First-principles data

Calculations on the band of the Hf-O stretch of O bonded to B and Hf (one mode per cell) at the reacting site after the step B-O-H* + HfCl4 → B-O-HfCl3* + HCl (earlier: BCl3 binds at O-H and loses Cl as HCl, then H2O replaces the grafted group's Cl with OH, releasing HCl (twice)) on (101)-oriented alpha-cristobalite SiO2 with 4.9 Q3 Si-OH surface sites per nm² (1.6 nm² cell) with r2SCAN+rVV10 (remark: not checked against measurements; the product may have lower forms; less sure, as it couples to atoms that were held) yield an infrared intensity (per cell, field normal to the surface) of 77 km/mol. Calculations on the band of the Si-O stretch of OH bonded to Si (mixed with the motion of the slab's own bonds; bend of OH bonded to Si; one mode per cell) at the reacting site after the step H2O(g) → OH* + H* (at the two atoms of one dimer (bare Si and bare Ge)) on (2×1) reconstruction of clean Si(001) (2.4 nm² cell) with rev-vdW-DF2 (remark: not checked against measurements; the product may have lower forms) yield an infrared intensity (per cell, field normal to the surface) of 4.5 km/mol.